* SrAg4Bi2 in R-3m: r2SCAN meta-GGA states at Fermi level with spin-orbit coupling 0.18 per eV per atom
* CuLaCl₄ in I4₁/amd: r2SCAN+rVV10 nearest neighbours (Cu–Cl) 2.27 Å, nearest neighbours (La–Cl) 2.82 Å
* CuBiP₂Se₆ in R3̄: r2SCAN shifted to the HSE06 gap+SOC refractive index at long wavelengths 3.13, electronic permittivity 9.78, refractive index at 589 nm 4.23, birefringence at long wavelengths 0.522, birefringence at 589 nm 1.010, onset of direct absorption at 1 per μm 1.92 eV
* YCo6Sn6 in Immm: r2SCAN meta-GGA volume 16.8 Å³ per atom
* NpLiRbBr₅ in C2/c: r2SCAN+U mean Bader basin volume (Rb) 31.0 Å³, mean Bader basin volume (Li) 4.0 Å³, mean Bader basin volume (Np) 22.2 Å³, mean Bader basin volume (Br) 45.3 Å³
* ZnHgBr₄ in I4₁/a: r2SCAN+rVV10 computed least direct gap 2.26 eV, computed band gap with spin-orbit coupling 2.12 eV
* Fe₅P₆O₂₂ in P2₁: r2SCAN+U nearest neighbours (P–O) 1.50 Å, nearest neighbours (Fe–O) 1.89 Å
* Ni₁₃Co₂ in P1̄: r2SCAN meta-GGA elastic constant (C24) -5.2 GPa, elastic constant (C25) -1.6 GPa, elastic constant (C26) 1.6 GPa, elastic constant (C34) 1.7 GPa, elastic constant (C35) 0.5 GPa, elastic constant (C36) 42.0 GPa
* CrIrTe in Amm2: r2SCAN+rVV10 nearest neighbours (Cr–Cr) 2.55 Å, nearest neighbours (Cr–Ir) 2.57 Å, nearest neighbours (Ir–Te) 2.62 Å
* YNi4 in C2/m: r2SCAN meta-GGA computed band gap 0.00 eV
* HgPSeS₂ in P1̄: r2SCAN+rVV10 volume 24.3 Å³ per atom
* AuAg₂Sb in P4/mmm: r2SCAN meta-GGA bulk modulus 98 GPa